DFT results

Ni<sub>7</sub>Zn<sub>6</sub>Ge<sub>2</sub> (#227) | r2SCAN meta-GGA (remark: metallic, and in good metals electrons carry most of the heat) | bulk/shear modulus ratio 2.74 | speed of longitudinal sound waves 5.24 km/s | shear-wave speed c<sub>s</sub> 2.60 km/s | v<sub>m</sub> 2.92 km/s | T<sub>Debye</sub> 377 K | κ<sub>min</sub> 1.1 W/(m·K)
K<sub>3</sub>LiSiO<sub>4</sub> (#14) | r2SCAN meta-GGA | bulk/shear modulus ratio 2.04 | speed of longitudinal sound waves 5.05 km/s | shear-wave speed c<sub>s</sub> 2.75 km/s | v<sub>m</sub> 3.07 km/s | T<sub>Debye</sub> 368 K | κ<sub>min</sub> 0.96 W/(m·K)